{"compound": "CaPtSiGe2", "space_group": "#107", "system": "(110) in-plane biaxial strain of +2.4%, no out-of-plane cell relaxation", "method": "r2SCAN meta-GGA", "lowest q = 0 optical phonon frequency ν_opt (minus sign if imaginary) [1/cm]": 94.43}
{"compound": "Ga5Si", "space_group": "#189", "method": "DFT (PBEsol)", "remark": "without LO-TO splitting", "highest-frequency Γ mode without LO–TO splitting [1/cm]": 183}
{"compound": "Al4GeHfO10", "space_group": "#38", "method": "DFT (PBEsol)", "heat of formation [eV per atom]": -2.86}
{"compound": "B2PSb", "space_group": "#160", "system": "pressurized to 12 GPa", "method": "HSE06 hybrid DFT", "calculated lowest direct band-gap energy E_dir [eV]": 2.617}
{"compound": "CaO", "space_group": "#194", "method": "optB88-vdW", "remark": "doubtful: the result may have an error that comes from the set-up or the analysis", "lowest q = 0 optical phonon frequency ν_opt (minus sign if imaginary) [1/cm]": 132.0}
{"compound": "Ca2AgCd", "space_group": "#225", "method": "OFR2", "volume per atom [A^3/atom]": 25.5}
{"compound": "KAuICl", "space_group": "#8", "method": "AM05", "calculated band gap [eV]": 3.12}
{"compound": "Sr4Au4Bi3Sb", "space_group": "#215", "method": "r2SCAN meta-GGA", "highest zone-center phonon frequency of the computed cell [1/cm]": 141.1, "excess enthalpy over a mechanical mixture of F-43m SrAuBi and F-43m SrAuSb [meV per atom]": 1.314}